Calculated properties

a free-standing (111) film of 5 cation layers cut from cubic P-43m ZrO2, with 2 × (O replaced by 2 F) on each face per 45 Å² cell by r2SCAN+rVV10 (remark: not checked against measurements; the film left that phase as it relaxed, and what it became depends on the search) → excess stress per surface in the direction of the 7.22 Å cell edge (positive values tensile) 2.18 N/m, half the slab's total excess 2D stress perpendicular to the 7.22 Å lattice vector (tensile positive) 1.83 N/m, magnitude of the excess shear stress per face along the 7.22 Å cell edge 0.00 N/m